With DFT (r2SCAN), we obtain for Cd4OS3 in #31 a wavenumber of the most intense infrared band of 226 cm-1, an IIR of the strongest band of 712 km/mol, a summed IR intensity ΣI_IR of 3083 km/mol and a highest polar LO phonon frequency of 433 cm-1.
Calculations on GaVF6 in #148 with r2SCAN+U and HSE06 yield a wavenumber of the most intense infrared band of 541 cm-1, an IIR of the strongest band of 1165 km/mol, a summed IR intensity ΣI_IR of 2828 km/mol and a highest polar LO phonon frequency of 686 cm-1.
Calculations on SrCa2WN4 in #61 with DFT (r2SCAN) yield a wavenumber of the most intense infrared band of 760 cm-1, an IIR of the strongest band of 1148 km/mol, a summed IR intensity ΣI_IR of 7293 km/mol and a highest polar LO phonon frequency of 927 cm-1.
Calculations on Cu2Al2Se3S in #5 with DFT (r2SCAN) yield a wavenumber of the most intense infrared band of 412 cm-1, an IIR of the strongest band of 612 km/mol, a summed IR intensity ΣI_IR of 2167 km/mol and a highest polar LO phonon frequency of 448 cm-1.
With r2SCAN+rVV10 and r2SCAN, we obtain for LiGaBr3 in #11 a wavenumber of the most intense infrared band of 201 cm-1, an IIR of the strongest band of 175 km/mol, a summed IR intensity ΣI_IR of 1026 km/mol and a highest polar LO phonon frequency of 317 cm-1.
With DFT (r2SCAN), we obtain for CuAu-ordered InGaP2 a wavenumber of the most intense infrared band of 320 cm-1, an IIR of the strongest band of 827 km/mol, a summed IR intensity ΣI_IR of 1470 km/mol and a highest polar LO phonon frequency of 368 cm-1. In experiments on Ga0.5In0.5P (R3m), the zone-centre LO phonon is 380 cm⁻¹ (film, GaP-like LO mode, spontaneously ordered alloy, approximate, Raman scattering).
With DFT (r2SCAN), we obtain for CaV2O6 in #12 a wavenumber of the most intense infrared band of 487 cm-1, an IIR of the strongest band of 2347 km/mol, a summed IR intensity ΣI_IR of 9039 km/mol and a highest polar LO phonon frequency of 1051 cm-1.
Calculations on LaAsS3 in #33 with DFT (r2SCAN) yield a wavenumber of the most intense infrared band of 276 cm-1, an IIR of the strongest band of 456 km/mol, a summed IR intensity ΣI_IR of 2798 km/mol and a highest polar LO phonon frequency of 367 cm-1.
With DFT (r2SCAN), we obtain for AgH3C5O3S in #2 a wavenumber of the most intense infrared band of 1194 cm-1, an IIR of the strongest band of 686 km/mol, a summed IR intensity ΣI_IR of 3086 km/mol and a highest polar LO phonon frequency of 3240 cm-1.
Calculations on Cu2Ga2SeS3 in C2 with DFT (r2SCAN) yield a wavenumber of the most intense infrared band of 350 cm-1, an IIR of the strongest band of 370 km/mol, a summed IR intensity ΣI_IR of 1786 km/mol and a highest polar LO phonon frequency of 377 cm-1.
Calculations on Sr2Ag(PO4)2 in C2/m with r2SCAN and HSE06 yield a wavenumber of the most intense infrared band of 920 cm-1, an IIR of the strongest band of 2889 km/mol, a summed IR intensity ΣI_IR of 8090 km/mol and a highest polar LO phonon frequency of 1141 cm-1.
With r2SCAN and PBEsol, we obtain for GdLu3S6 in #11 a wavenumber of the most intense infrared band of 186 cm-1, an IIR of the strongest band of 1286 km/mol, a summed IR intensity ΣI_IR of 4675 km/mol and a highest polar LO phonon frequency of 355 cm-1.
Calculations on SnB2O3F2 in #157 with DFT (r2SCAN) yield a wavenumber of the most intense infrared band of 891 cm-1, an IIR of the strongest band of 2401 km/mol, a summed IR intensity ΣI_IR of 6807 km/mol and a highest polar LO phonon frequency of 1203 cm-1.
With DFT (r2SCAN), we obtain for Mg2ZnN2 in #12 a wavenumber of the most intense infrared band of 547 cm-1, an IIR of the strongest band of 1032 km/mol, a summed IR intensity ΣI_IR of 3665 km/mol and a highest polar LO phonon frequency of 731 cm-1.
Calculations on Fe2B2O5 in P-1 with r2SCAN+U and HSE06 yield a wavenumber of the most intense infrared band of 1379 cm-1, an IIR of the strongest band of 2517 km/mol, a summed IR intensity ΣI_IR of 7705 km/mol and a highest polar LO phonon frequency of 1547 cm-1.
Calculations on SrCa4P8 in #12 with DFT (r2SCAN) yield a wavenumber of the most intense infrared band of 441 cm-1, an IIR of the strongest band of 1232 km/mol, a summed IR intensity ΣI_IR of 6846 km/mol and a highest polar LO phonon frequency of 493 cm-1.